First-principles data

RuP (ruthenium monophosphide) (space group Cmcm, no. 63) by GGA-PBEsol -> density of electronic states g(E) within roughly 0.2 eV on either side of the Fermi level 0.488 states/eV per atom, average Fermi velocity 5.495 10⁵ m/s, free-carrier plasma energy averaged over all directions 5.433 eV, mean ρ0 × λ over crystal directions 10.50 10⁻¹⁶ Ω m²
NiPtIr₂ (space group I-4m2, no. 119), +0.75% (001) biaxial strain by rMS-RPBEl -> density of electronic states g(E) within roughly 0.2 eV on either side of the Fermi level 1.148 states/eV per atom, average Fermi velocity 3.415 10⁵ m/s, E_strained − E_unstrained 2.433 meV atom⁻¹, mean in-plane stress σ∥ (positive = tensile) 3.684 GPa
Ba (barium metal) (space group Im-3m, no. 229) by GGA-PBEsol -> density of electronic states g(E) within roughly 0.2 eV on either side of the Fermi level 1.290 states/eV per atom, average Fermi velocity 3.777 10⁵ m/s, free-carrier plasma energy averaged over all directions 3.046 eV, mean ρ0 × λ over crystal directions 22.60 10⁻¹⁶ Ω m²
HfLu₂N₃ (space group P-3m1, no. 164) by mTASK -> density of electronic states g(E) within roughly 0.2 eV on either side of the Fermi level 0.143 states/eV per atom
Al₂Pt₃Sc (space group P4/mmm, no. 123), at the lattice parameters of ScIr₃Al₂ by r²SCAN -> density of electronic states g(E) within roughly 0.2 eV on either side of the Fermi level 0.370 states/eV per atom, free-carrier plasma energy averaged over all directions 6.807 eV, unscreened plasma energy in the basal plane 7.498 eV, c-axis unscreened plasma energy 5.152 eV, mean ρ0 × λ over crystal directions 9.350 10⁻¹⁶ Ω m², basal-plane ρλ 7.564 10⁻¹⁶ Ω m²
InAg₂ (space group Cmcm, no. 63), +1.5% (001) biaxial strain by LDA -> density of electronic states g(E) within roughly 0.2 eV on either side of the Fermi level 0.272 states/eV per atom
Al₃IrRu₄Ti₂ (space group P4mm, no. 99) by LDA -> density of electronic states g(E) within roughly 0.2 eV on either side of the Fermi level 0.479 states/eV per atom
NbTiGe (space group I4/mmm, no. 139) by r²SCAN -> density of electronic states g(E) within roughly 0.2 eV on either side of the Fermi level 0.523 states/eV per atom
Rh₂Nb (space group Cmmm, no. 65) by GAM -> density of electronic states g(E) within roughly 0.2 eV on either side of the Fermi level 0.690 states/eV per atom
Co₄Ir₃Ni (space group C222, no. 21) by HSE (remark: doubtful: the cell isn't fully relaxed) -> density of electronic states g(E) within roughly 0.2 eV on either side of the Fermi level 0.370 states/eV per atom, electron spin polarization in an energy window around EF -28.94 %, maximum site-projected spin moment 2.300 μB
MoTa₂Se₄Te₂ (space group P3m1, no. 156) by MS1 -> density of electronic states g(E) within roughly 0.2 eV on either side of the Fermi level 0.695 states/eV per atom
HfNb2Mo (space group P4/mmm), +4.5% shear strain between [001] and [100] by LAK -> density of electronic states g(E) within roughly 0.2 eV on either side of the Fermi level 1.095 states/eV per atom, average Fermi velocity 4.411 10⁵ m/s
ZnInF6 (space group R-3), +5.4% shear strain between [0001] and [1-100] by GGA-PBEsol -> density of electronic states g(E) within roughly 0.2 eV on either side of the Fermi level 0.982 states/eV per atom, E_strained − E_unstrained 4.234 meV atom⁻¹, shear stress τ 1.802 GPa
TaNb3C2N2 (space group P-6m2) by LDA (VWN) -> density of electronic states g(E) within roughly 0.2 eV on either side of the Fermi level 0.415 states/eV per atom
MoTi3N4 (space group Pmmm) by PBEsol+SOC -> density of electronic states g(E) within roughly 0.2 eV on either side of the Fermi level 0.516 states/eV per atom
Cu₂CaC₂ (space group Fddd, no. 70), at the lattice parameters of CaRu₂C₂ by r²SCAN+SOC -> density of electronic states g(E) within roughly 0.2 eV on either side of the Fermi level 0.547 states/eV per atom
SnGeSi (space group Imm2, no. 44) by r²SCAN -> density of electronic states g(E) within roughly 0.2 eV on either side of the Fermi level 0.422 states/eV per atom, average Fermi velocity 11.05 10⁵ m/s
La2Ni2Al (space group Immm) by LDA+U -> density of electronic states g(E) within roughly 0.2 eV on either side of the Fermi level 0.798 states/eV per atom
Rh₄Ti (space group I4/mmm, no. 139), at the lattice parameters of CrRh₄ by r²SCAN -> density of electronic states g(E) within roughly 0.2 eV on either side of the Fermi level 1.109 states/eV per atom
InNiPdAl (space group F-43m, no. 216) by BLYP -> density of electronic states g(E) within roughly 0.2 eV on either side of the Fermi level 0.403 states/eV per atom, average Fermi velocity 8.593 10⁵ m/s
ZrCuSe₂ (space group P-3m1, no. 164) by HSE -> density of electronic states g(E) within roughly 0.2 eV on either side of the Fermi level 0.335 states/eV per atom, average Fermi velocity 6.418 10⁵ m/s
Pd₂Mo (space group R-3m, no. 166) by LDA -> density of electronic states g(E) within roughly 0.2 eV on either side of the Fermi level 1.080 states/eV per atom, average Fermi velocity 4.132 10⁵ m/s
CdTaHf (space group P4/nmm, no. 129), at the lattice parameters of HfTaAg by HSE -> density of electronic states g(E) within roughly 0.2 eV on either side of the Fermi level 0.517 states/eV per atom
ordered In₀.₅Al₀.₅Bi (space group Pmmn, no. 59), at the lattice parameters of InAlSb₂ by LDA -> density of electronic states g(E) within roughly 0.2 eV on either side of the Fermi level 0.384 states/eV per atom